DFT results

Eu3GaO (space group Imma), (110) surface by DFT (r2SCAN) → work function φ 3.08 eV
Li3Cu(SO4)2·2H2O (space group P1) by an optimally tuned hybrid (PBE-based) → tuned short-range Fock exchange fraction α 37.7 %, second central moment of the Wannier function used in the tuning procedure 1.59 Å²